Calculated properties

sodium thioantimonite in P2₁3 by HSE06 hybrid DFT → calculated band gap 3.2 eV
BiIn₂S₄ in P4/nnc by r²SCAN+rVV10 → electrons per atom (filled shells, Bi 6s) 1.9, band centre from the valence band top (filled shells, Bi 6s) -9.65 eV, electrons per atom (filled shells, Bi 6p) 2.4, electrons per atom (filled shells, In 5s) 0.9, band centre from the valence band top (filled shells, In 5s) -6.12 eV, electrons per atom (filled shells, In 5p) 1.5
F₁₉Fe₃Sr₅ in Cc by HSE06 hybrid DFT → sizes of the largest moments within atomic spheres (Fe) 4.12 μB, sizes of the largest moments within atomic spheres (F) 0.11 μB
InLaMnTe₃ in Cmcm by r²SCAN+rVV10 → formation energy -1.0 eV/atom
CuGe₂PtSr in I-4m2 by r2SCAN meta-GGA → electrons per atom (filled shells, Pt 5d) 9.1, band centre from the Fermi level (filled shells, Pt 5d) -3.65 eV, electrons per atom (filled shells, Cu 3d) 9.7, band centre from the Fermi level (filled shells, Cu 3d) -3.21 eV, electrons per atom (filled shells, Ge 4s) 1.6, band centre from the Fermi level (filled shells, Ge 4s) -8.87 eV
Hf(SeO4)2 in P-3m1 by r²SCAN+rVV10 → field gradient Vzz (Hf) 6.03 ×10²¹ V/m², field gradient's asymmetry (Hf) 0.00, quadrupole coupling size (Hf) 491 MHz, highest NQR line (Hf) 105 MHz, field gradient Vzz (Se) -10.7 ×10²¹ V/m², field gradient's asymmetry (Se) 0.00
BaPbTeO6 in P312 by r²SCAN shifted to the HSE06 gap → refractive index at long wavelengths 1.89, electronic permittivity 3.56, refractive index at 589 nm 1.93, birefringence at long wavelengths 0.074, birefringence at 589 nm 0.084, Abbe number 25
Au₄Ba₇Pd in Cm by r2SCAN meta-GGA → calculated band gap 0.0 eV
Sr2AuGa3 in Pmm2 by r2SCAN meta-GGA → mean Bader charge (Sr) 1.41 e, mean Bader charge (Au) -1.25 e, mean Bader charge (Ga) -0.52 e
In₈La₂Ni in P4/mmm by r2SCAN meta-GGA → colour CIELAB (L*) 86, colour CIELAB (a*) -2, colour CIELAB (b*) 3, colour CIELAB (C*) 3
ordered Rb₀.₅Li₀.₅BiMo₂O₈ in C2/c by r2SCAN meta-GGA → mean Bader basin volume (Rb) 24.4 Å³, mean Bader basin volume (Li) 3.4 Å³, mean Bader basin volume (Bi) 16.6 Å³, mean Bader basin volume (Mo) 9.9 Å³, mean Bader basin volume (O) 14.7 Å³
FrYbS2 in R-3m by r²SCAN+rVV10 → field gradient Vzz (Fr) -45.6 ×10²¹ V/m², field gradient's asymmetry (Fr) 0.00, field gradient Vzz (S) 1.87 ×10²¹ V/m², field gradient's asymmetry (S) 0.09, quadrupole coupling size (S) 3.13 MHz, highest NQR line (S) 1.57 MHz